Computed values

formula, space group, system, functional, remark, result
W diffusion along the coincidence interface of Ru(0001) with Al-terminated α-Al2O3(0001), -, "matched at 3:1 surface cells, rotated by 30°, Al2O3 strained by -1.6% and -1.6%", RPBE, the same calculation in r2SCAN missed its lab check; an idealized interface; not relaxed in its magnetic state; the cell's two interfaces act on each other across the thin layer, migration energy of the W–vacancy pair on Ru sites along [2-1-10] 2.23 eV; migration energy of the W–vacancy pair on Ru sites along [01-10] 2.23 eV
HZO, "Pc, No. 7", "(Ta_Hf + Va_O) complex, polar orthorhombic phase, Hf and Zr in alternate (001) planes, charge 0, spin 1/2, on the O site with 2 Hf and 2 Zr at a mean 2.19 Å, about C1 symmetry, nucleus: Zr with 6 O at 2.07 to 2.21 Å, 3.32 Å from the atom with the most spin", PBEsol on HSE06 geometries, hardly checked against measurements for such a metal; the isotropic part is numerically unsure by about 3 MHz; the isotropic part lacks core polarization, isotropic hyperfine parameter a for zirconium-91 8.29 MHz
otherwise H-covered Si(110), -, "band of the scissor of BH2 bonded to Ge (one mode per cell) at the reacting site after the step BH3(g) → BH2* + H* (at two bonded surface atoms (bare Ge and bare Ge)), 1.3 nm² cell", r²SCAN+rVV10, not checked against measurements; the product may have lower forms, I_IR per cell (E ⊥ surface) 15 km/mol
Ru(C6H6)(tmm) adsorbed on Ru(0001) precovered with 7.5 CO per nm², -, "1.59 nm² cell, tmm: trimethylenemethane", RPBE//rev-vdW-DF2, the same calculation in rev-vdW-DF2 missed its lab check on clean surfaces, adsorption energy (negative values indicate binding) 1.26 eV; adsorption energy difference from the bare surface (positive if weaker) 1.07 eV
"SiO2(101) (α-cristobalite, single SiOH: 4.9 nm⁻²)", -, "O atom (in CH3O3Zn; bonded to C, O and Zn) of the adsorbed product of the step O-ZnMe* + O3 → O-Zn(OOOMe)* (earlier: ZnMe2 binds at O-H and loses Me as CH4), coverage 0.61 per nm²", PBEsol ΔSCF on r²SCAN+rVV10 geometries, "its lab check passed, but had no case like this; the product may have lower forms; less sure, as electrons probably drifted into a level that the hole pulls down", binding energy E_b of the oxygen 1s level with respect to the vacuum level of the surface without adsorbates (calibrated to one measured line) 539.87 eV; O 1s binding energy shift relative to the substrate peak 1.93 eV
non-crystalline HfO2 with 6.7 surface OH per nm², -, "reaction O-H* + ZnEt2 → O-ZnEt* + C2H6 (first ligand exchange), 1.19 nm² cell", rev-vdW-DF2//r²SCAN+rVV10, r2SCAN+rVV10 missed its lab check on barriers; one patch of a glass that a learned potential made, "ΔE‡ (from the adsorbed state) 0.57 eV; transition-state energy relative to the separated reactants -0.18 eV; reverse barrier from the adsorbed products 1.69 eV; maximum uphill energy along the full pathway through desorption, from any state to any later one 0.57 eV"
interstitial H in amorphous In-Ga-Zn oxide (In:Ga:Zn = 1:1:4), -, "156-atom sample no. 1, Fermi level at the conduction band minimum, against ½H2", HSE06, "a learned potential made the glass; the activation energy is too high, to judge by measurements", ΔE_f(min) + ΔE_m(long-range) for charge state +1 0.23 eV
TiO adsorbed on the N/Ti-terminated TiN(100) surface, -, -, RPBE//rev-vdW-DF2, the same calculation in rev-vdW-DF2 missed its lab check, formation energy E_f with respect to solid titanium and gaseous H2O and H2 -0.19 eV
zinc blende GaN co-doped with 37.5% Zn and 12.5% W on the cation sites, -, "stress-free, one quasi-random Ga24Zn18W6N48 cell", r²SCAN+rVV10, not checked against measurements, unit-cell dimension a 4.565 Å
zinc blende indium phosphide, -, "(N_P + Va_In) complex, charge -2, spin 1/2, about Cs symmetry, nucleus: In with 4 P at 2.55 to 2.58 Å, 2.55 Å from the atom with the most spin", r²SCAN on HSE06 geometries, -, site spin magnetisation (Voronoi-cell integration) 0.000 electrons
"transfer of an H atom from adsorbed Mo((CH3)3CN)2(N(CH3)2)2 to the Mo(110) surface, giving Mo((CH3)3CN)2(CH3NCH2)(N(CH3)2)* + H*, with 14.3 Al atoms per nm² already adsorbed", -, 1.75 nm² cell, RPBE//rev-vdW-DF2, "the reactant is unbound in this method, so this means little", forward activation barrier from the adsorbed reactant 1.22 eV
amorphous indium zinc oxide with an atomic In:Zn ratio of 2:1, -, "In atom (bonded to 5 O; 3.76 Å from the defect) at an O vacancy holding one H (charge +1; as H on metal; the missing O was bonded to 2 In and 2 Zn; nearest metals Zn at 1.8 Å, Zn at 2.0 Å, In at 2.1 Å, In at 3.0 Å and In at 3.7 Å)", LAK on r²SCAN geometries, "such values missed their lab check, which had only other elements; a learned potential made the glass; includes a lasting rearrangement of the glass", C_Q(¹¹⁵In) 125 MHz
4H-silicon carbide, "P6_3mc, No. 186", "(Al_Si + Si_C) complex, in its lowest form at each charge", HSE06, not checked against measurements, "V_rel (q = 0) 17.0 Å³; dE_f/dε for biaxial strain in the (001) plane, tension positive, q = 0 -572 meV/%; ∂E_form/∂ε for [100] uniaxial loading with free lateral relaxation, tensile strain positive, charge 0 -226 meV/%"
W_Ga-doped α-Ga2O3 (R-3c) at 6.25% Ga-site occupancy (2.6×10^21 cm^-3), -, "periodic array of neutral dopants, at the undoped r2SCAN lattice, no spin-orbit coupling", TASK on r²SCAN geometries, not checked against measurements, calculated host bandgap before doping 4.581 eV
the aqueous cleavage of the Ga-N bond of [Ga(OH)3-NH2]⁻ (a cluster model of GaN in an alkali) by H3PO4, -, "3 further explicit waters, etchant at 1 mol/L, a path on which the metal first binds the new group", PBE0-D3(BJ)/SMD//B3LYP-D4, "this method missed its lab check; the change with temperature is unreliable; the metal has fewer neighbors than in many solids, so may react far more easily than its film; the metal may hold too few waters; ωB97M-V's barriers on metals are below measured ones", decadic logarithm of the Eyring–Polanyi rate per bond in s⁻¹ at 80 °C with etchant at 1 mol dm⁻³ 7.7; decadic logarithm of the Eyring–Polanyi rate per bond in s⁻¹ at 160 °C with etchant at 1 mol dm⁻³ 8.8
niobium nitride, "P-6m2, No. 187", "germanium diffusion by exchange with a vacancy, on N's site, paired with a vacancy of N, rich limits set by the pure elements or spontaneous vacancies, ignoring other compounds", optB86b-vdW on r²SCAN geometries, the same calculation in r2SCAN missed its lab check; a structure wasn't relaxed in its final electronic state; diffusion in real samples may be far faster, Q with thermal equilibrium vacancies (Nb-rich limit) 5.23 eV; Q with thermal equilibrium vacancies (N-rich limit) 7.90 eV